[hybrid DFT (HSE06)] Au3AlO4 [P-1]: calculated direct gap E_g^dir = 1.00 eV
[r²SCAN+rVV10] monoclinic La3GaP4 [P2/m]: calculated direct gap E_g^dir = 0.06 eV
[hybrid DFT (HSE06)] rocksalt LiBr: calculated direct gap E_g^dir = 6.31 eV; vs measured: band gap 7.6 eV (rock salt, mostly low-temperature values)
[hybrid DFT (HSE06)] cubic Fr2CsScF6 [Fm-3m]: calculated direct gap E_g^dir = 8.10 eV